According to r2SCAN+rVV10, the TaMoN(001)/SrS(100) interface has a closest atomic contact across the interface of 2.87 angstrom and an interfacial dipole energy of 0.928 eV.